Simulation summary

Cu3Ni3Co11Fe (P31m, #157), middle pair; DFT (PBEsol); N(E) within ~0.4 eV of E_F: 0.986 states/eV per atom; spin polarisation near the Fermi level: -49.83 %; net spin magnetisation per cell: 43.58 Bohr magnetons; maximum site-projected spin moment: 2.381 Bohr magnetons; pair interaction energy (negative = attractive): 0.097 eV
rhombohedral Sb (R-3m), Au substituting for Sb, 1.85% Au; HSE06 hybrid DFT; N(E) within ~0.4 eV of E_F: 0.194 states/eV per atom
YAg8Al4 (C2/m), Pb substituting for Ag (12-fold site), 1 in 16; optB88-vdW; N(E) within ~0.4 eV of E_F: 0.320 states/eV per atom
Al11FeLa (P-1, #2); HSE12; N(E) within ~0.4 eV of E_F: 0.341 states/eV per atom
ordered Si0.5Ge0.125Sn0.375 (P3m1, #156); DFT-LDA; N(E) within ~0.4 eV of E_F: 0.062 states/eV per atom
Ga2Cu5Au (I4/mmm, #139); r2SCAN+SOC; N(E) within ~0.4 eV of E_F: 0.282 states/eV per atom
AuPd8Sr3 (C2/m, #12), neutral Pd-on-Sr antisite defect (16-fold site), 36 atoms per supercell; DFT (PBEsol); N(E) within ~0.4 eV of E_F: 0.751 states/eV per atom
L12 Pd3Ti, Li dopant on a Pd site, 1 of 24 replaced; HSE06 hybrid DFT; N(E) within ~0.4 eV of E_F: 0.659 states/eV per atom
TiTe (titanium(II) telluride) (P-6m2, #187); rev-vdW-DF2; N(E) within ~0.4 eV of E_F: 0.598 states/eV per atom
Y3GeTe2 (C2/m), Hf substituting for Y (site 2 of 2), 1 in 18; HSEsol; N(E) within ~0.4 eV of E_F: 0.302 states/eV per atom
MoTi5C4Si2 (P3m1, #156); MS1; N(E) within ~0.4 eV of E_F: 0.298 states/eV per atom
TaCoAl5 (P4/mmm); r2SCAN+rVV10; N(E) within ~0.4 eV of E_F: 0.434 states/eV per atom
ordered Sn0.4Si0.6 (Cm, #8), neutral H interstitial, 30 atoms per supercell; DFT-LDA; N(E) within ~0.4 eV of E_F: 0.147 states/eV per atom
Pd5V3 (Cmmm, #65), Ti dopant on a vanadium site (next to 8 Pd and 4 V), 1 of 12 replaced; LDA (VWN); N(E) within ~0.4 eV of E_F: 1.169 states/eV per atom
GaCaSrSi (Amm2, #38); HSE06 hybrid DFT; N(E) within ~0.4 eV of E_F: 0.280 states/eV per atom
Al4Cu3Ir4Mo (C2, #5); r2SCAN meta-GGA; N(E) within ~0.4 eV of E_F: 0.454 states/eV per atom